rhombohedral ordered BeHg$_{0.5}$Zn$_{0.5}$S$_{2}$ [R3m, rhombohedral] | PET-MAD-S 1.6+D3(BJ) (machine-learned potential) | G$_{VRH}$: 36.54 GPa | VRH-averaged elastic modulus E: 94.78 GPa | elastic constant C$_{11}$: 120.0 GPa | elastic constant C$_{12}$: 49.49 GPa | elastic constant C$_{13}$: 46.50 GPa | elastic constant C$_{33}$: 186.9 GPa
monoclinic CuZnBa$_{4}$O$_{6}$ [C2/m, monoclinic] | PBEsol | G$_{VRH}$: 36.83 GPa | VRH-averaged elastic modulus E: 96.71 GPa | max. atomic spin moment m$_{s}$: 0.490 Bohr magnetons | VRH Poisson's ratio: 0.313 | longitudinal sound speed in the polycrystalline material: 4.618 km/s | polycrystalline shear wave velocity: 2.409 km/s
MgSnN2 [R3m] | PBEsol | G$_{VRH}$: 55.34 GPa | VRH-averaged elastic modulus E: 144.2 GPa | elastic constant C$_{11}$: 227.1 GPa | elastic constant C$_{12}$: 86.48 GPa | elastic constant C$_{13}$: 59.96 GPa | elastic constant C$_{33}$: 228.6 GPa
trigonal Cd$_{3}$Zn$_{3}$SeTe$_{5}$ [P3m1, trigonal] | PET-MAD-S 1.6 (machine-learned potential) | G$_{VRH}$: 17.72 GPa | VRH-averaged elastic modulus E: 46.72 GPa | elastic constant C$_{11}$: 66.08 GPa | elastic constant C$_{12}$: 31.03 GPa | elastic constant C$_{13}$: 26.98 GPa | elastic constant C$_{33}$: 85.17 GPa
K4ZnSb2 (potassium zinc antimonide) [No. 166] | PBEsol | G$_{VRH}$: 5.80 GPa | VRH-averaged elastic modulus E: 15.24 GPa | elastic constant C$_{11}$: 24.59 GPa | elastic constant C$_{12}$: 7.79 GPa | elastic constant C$_{13}$: 5.92 GPa
tetragonal Al$_{4}$NiCo$_{5}$Mo$_{2}$ [I4/mmm, tetragonal] | EAM (force field) (remark: doubtful: it relaxed to a cell whose proportions differ from the given one's by over 8%) | G$_{VRH}$: 34.02 GPa | VRH-averaged elastic modulus E: 92.55 GPa | highest zone-center phonon frequency of the computed cell: 306.0 cm^-1 | E$_{mix}$ (ref. MoNi$_{3}$Al$_{2}$ and MoCo$_{3}$Al$_{2}$, both P4/mmm): -1.333 meV per atom | VRH Poisson's ratio: 0.360 | longitudinal sound speed in the polycrystalline material: 4.879 km/s
CdHg2ZnS4 [Amm2] | PBEsol | G$_{VRH}$: 19.33 GPa | VRH-averaged elastic modulus E: 52.68 GPa | highest zone-center phonon frequency of the computed cell: 305.5 cm^-1 | VRH Poisson's ratio: 0.362 | longitudinal sound speed in the polycrystalline material: 3.789 km/s | polycrystalline shear wave velocity: 1.760 km/s
monoclinic Ga$_{2}$AlZn$_{6}$V$_{3}$ [C2/m, monoclinic] | PET-OMat-S (machine-learned potential) | G$_{VRH}$: 67.70 GPa | VRH-averaged elastic modulus E: 169.4 GPa | highest zone-center phonon frequency of the computed cell: 321.6 cm^-1 | E$_{mix}$ (ref. VZn$_{2}$Ga and VZn$_{2}$Al, both P4/mmm): 0.909 meV per atom | VRH Poisson's ratio: 0.251 | longitudinal sound speed in the polycrystalline material: 5.419 km/s
rhombohedral Mg$_{2}$Ti$_{3}$ [R$\bar{3}$m, rhombohedral] | EAM (force field) | G$_{VRH}$: 21.49 GPa | VRH-averaged elastic modulus E: 60.46 GPa | elastic constant C$_{11}$: 171.3 GPa | elastic constant C$_{12}$: 85.81 GPa | elastic constant C$_{13}$: 63.36 GPa | elastic constant C$_{33}$: 206.6 GPa
cubic MnMo$_{2}$V [F$\bar{4}$3m, cubic] | HSE06 | G$_{VRH}$: 140.6 GPa | VRH-averaged elastic modulus E: 358.2 GPa | elastic constant C$_{11}$: 523.2 GPa | elastic constant C$_{12}$: 135.2 GPa | elastic constant C$_{44}$: 113.0 GPa | VRH Poisson's ratio: 0.274
rhombohedral In$_{4}$Ba$_{3}$O$_{9}$ [R32, rhombohedral] | SevenNet-l3i5 (machine-learned potential) | G$_{VRH}$: 41.29 GPa | VRH-averaged elastic modulus E: 109.4 GPa | elastic constant C$_{11}$: 179.5 GPa | elastic constant C$_{12}$: 80.76 GPa | elastic constant C$_{13}$: 52.05 GPa | elastic constant C$_{33}$: 206.0 GPa
monoclinic WYMgSrO$_{6}$ [Cm, monoclinic] | MACE-MPA-0 (machine-learned potential) | G$_{VRH}$: 54.23 GPa | VRH-averaged elastic modulus E: 142.6 GPa | VRH Poisson's ratio: 0.315 | longitudinal sound speed in the polycrystalline material: 5.823 km/s | polycrystalline shear wave velocity: 3.028 km/s | Debye temperature derived from elastic moduli: 423.8 K
monoclinic ordered InP$_{0.4}$As$_{0.6}$ [Cm, monoclinic] | PET-OMAD-S (machine-learned potential) | G$_{VRH}$: 27.63 GPa | VRH-averaged elastic modulus E: 71.39 GPa | VRH Poisson's ratio: 0.292 | empirically estimated Vickers hardness: 4.172 GPa | longitudinal sound speed in the polycrystalline material: 4.219 km/s | polycrystalline shear wave velocity: 2.287 km/s
rhombohedral BiKSSe [R3m, rhombohedral] | PBEsol | G$_{VRH}$: 22.34 GPa | VRH-averaged elastic modulus E: 56.13 GPa | elastic constant C$_{11}$: 74.08 GPa | elastic constant C$_{12}$: 20.98 GPa | elastic constant C$_{13}$: 24.46 GPa
tetragonal lithium zinc phosphate [I$\bar{4}$, tetragonal] | MACE-MPA-0 (machine-learned potential) | G$_{VRH}$: 29.65 GPa | VRH-averaged elastic modulus E: 76.81 GPa | elastic constant C$_{11}$: 94.54 GPa | elastic constant C$_{12}$: 38.73 GPa | elastic constant C$_{13}$: 53.05 GPa | elastic constant C$_{33}$: 84.00 GPa
rhombohedral NaGeSb [R3m, rhombohedral] | SevenNet-l3i5+D3(BJ) (machine-learned potential) (remark: doubtful: it relaxed to a cell whose proportions differ from the given one's by over 8%) | G$_{VRH}$: 11.77 GPa | VRH-averaged elastic modulus E: 30.60 GPa | elastic constant C$_{11}$: 44.96 GPa | elastic constant C$_{12}$: 21.60 GPa | elastic constant C$_{13}$: 14.97 GPa | elastic constant C$_{33}$: 38.25 GPa
PbZn4Te2Se3 [Cm] | PET-MAD-S 1.6 (machine-learned potential) | G$_{VRH}$: 15.99 GPa | VRH-averaged elastic modulus E: 42.58 GPa | VRH Poisson's ratio: 0.332 | longitudinal sound speed in the polycrystalline material: 3.299 km/s | polycrystalline shear wave velocity: 1.655 km/s | Debye temperature derived from elastic moduli: 183.5 K
rhombohedral Ga$_{5}$NP$_{4}$ [R3m, rhombohedral] | PET-OMAD-S+D3(BJ) (machine-learned potential) | G$_{VRH}$: 46.99 GPa | VRH-averaged elastic modulus E: 120.7 GPa | elastic constant C$_{11}$: 158.0 GPa | elastic constant C$_{12}$: 61.31 GPa | elastic constant C$_{13}$: 51.96 GPa | elastic constant C$_{33}$: 195.6 GPa
cubic RuVAs [F$\bar{4}$3m, cubic] | PBEsol | G$_{VRH}$: 58.02 GPa | VRH-averaged elastic modulus E: 158.8 GPa | elastic constant C$_{11}$: 263.3 GPa | elastic constant C$_{12}$: 170.8 GPa | elastic constant C$_{44}$: 67.54 GPa | VRH Poisson's ratio: 0.369
Li4Ba3SrP4 [C2/m] | PBEsol | G$_{VRH}$: 32.35 GPa | VRH-averaged elastic modulus E: 77.92 GPa | highest zone-center phonon frequency of the computed cell: 392.6 cm^-1 | E$_{mix}$ (ref. LiBaP and LiSrP, both P63/mmc): 4.540 meV per atom | VRH Poisson's ratio: 0.204 | longitudinal sound speed in the polycrystalline material: 4.806 km/s
tetragonal ordered CsCaAs$_{0.5}$Sb$_{0.5}$ [P4mm, tetragonal] | PET-OMAD-S (machine-learned potential) | G$_{VRH}$: 10.63 GPa | VRH-averaged elastic modulus E: 26.97 GPa | elastic constant C$_{11}$: 39.75 GPa | elastic constant C$_{12}$: 7.28 GPa | elastic constant C$_{13}$: 12.80 GPa | elastic constant C$_{33}$: 29.91 GPa
rhombohedral Sn$_{3}$HfS$_{5}$Se$_{3}$ [R3m, rhombohedral] | MACE-MPA-0 (machine-learned potential) | G$_{VRH}$: 20.79 GPa | VRH-averaged elastic modulus E: 51.64 GPa | elastic constant C$_{11}$: 66.92 GPa | elastic constant C$_{12}$: 21.16 GPa | elastic constant C$_{13}$: 14.48 GPa | elastic constant C$_{33}$: 66.54 GPa
In2Si [I4/mcm] | SevenNet-l3i5 (machine-learned potential) (remark: doubtful: it relaxed to a cell whose proportions differ from the given one's by over 8%) | G$_{VRH}$: 5.51 GPa | VRH-averaged elastic modulus E: 16.00 GPa | elastic constant C$_{11}$: 62.10 GPa | elastic constant C$_{12}$: 49.83 GPa | elastic constant C$_{13}$: 51.23 GPa | elastic constant C$_{33}$: 56.05 GPa
monoclinic ZnLi$_{2}$Br$_{3}$Cl [Cm, monoclinic] | PBEsol | G$_{VRH}$: 6.30 GPa | VRH-averaged elastic modulus E: 16.59 GPa | highest zone-center phonon frequency of the computed cell: 355.0 cm^-1 | E$_{mix}$ (ref. Li$_{2}$ZnBr$_{4}$ and Li$_{2}$ZnCl$_{4}$, both P$\bar{4}$2m): 1.27 meV per atom | VRH Poisson's ratio: 0.316 | longitudinal sound speed in the polycrystalline material: 2.673 km/s